trigonal YCrSbO₆ in P-31c by r²SCAN+U => calculated E_g (direct) 0.45 eV
4H-SiC in P63mc, (21-30) surface by r2SCAN meta-GGA => surface energy γ 3.1 J m-2 [measured: SiC (phase not stated): mean surface energy = 2.8 J/m² (ceramic)]
cubic CaYAl₄ in F-43m by r2SCAN meta-GGA => atomic volume 21 Å³/atom
tetragonal LiEu₂Hg in P4/mmm by r²SCAN+rVV10 => density ρ 7.16 g/cm^3, signed distance to the hull of all other phases (positive above) 17 meV atom⁻¹, cohesive energy of the solid 2.11 eV per atom, DOS at the Fermi level 0.79 per eV per atom